Calculated properties

Calculations on B₅P₂AsBiSb (No. 1) with AFQMC yield a cohesive energy (E_coh) of 4.500 eV/atom. Calculations on Lu₂La₂S₄TeSe (No. 5) with HISS (remark: doubtful: the cell is unstable against strain in DFT) yield a Hill shear modulus of 16.21 GPa, a Young's modulus (Voigt–Reuss–Hill average) of 44.15 GPa, a VRH Poisson's ratio of 0.362, a polycrystalline longitudinal elastic wave velocity v_l of 3.803 km s⁻¹, a shear sound speed (polycrystalline) of 1.769 km s⁻¹ and a Debye temperature from elastic wave velocities of 189.1 K.